First-principles data

| crystal | system | method | average in-plane Young's modulus Y2D [N/m] |
|---|---|---|---|
| BaSb₂Te₄ | 2D sheet | CHGNet 0.3.0 (machine-learned potential) | 8.24 |
| BiSbTe₃ | 2D sheet | PET-OMAD-S (machine-learned potential) | 39.24 |
| carbon | 2D sheet | PBEsol | 345.3 |
| GeSSe | 2D sheet | PBE | 75.35 |